formula & case & functional & remark & result \\
\hline
Ga(tBu)3 adsorbed on hydroxylated α-Al2O3(0001), with 15.3 bridging OH per nm² & 0.73 intact molecules per nm² & r2SCAN+rVV10 & not checked against measurements & adsorbate binding energy E$_b$ (more negative = stronger binding) -0.92 eV \\
germanium–hydrogen bond scission in GeH$_3$-H on reaction with OH⁻ under aqueous conditions & explicit solvation by 3 further H2O, 1 mol dm⁻³ etchant, by an associative mechanism & B3LYP-D4/C-PCM & this method missed its lab check; rough, as its top isn't a saddle; ωB97M-V's barriers for Ge and SiGe are far above those from measured etch rates & Gibbs free energy at 25 °C of the upper point relative to the lower point (points taken from the ωB97M-V barrier) 137.3 kJ/mol \\